First-principles data

formula & space group & method & ⟨V$_{Bader}$⟩(Zn) [Å3] & ⟨V$_{Bader}$⟩(In) [Å3] & ⟨V$_{Bader}$⟩(Se) [Å3] \\
\hline
rhombohedral Zn$_{2}$In$_{2}$Se$_{5}$ & R3m, no. 160 & r2SCAN+rVV10 & 14.8 & 18.8 & 31.7 \\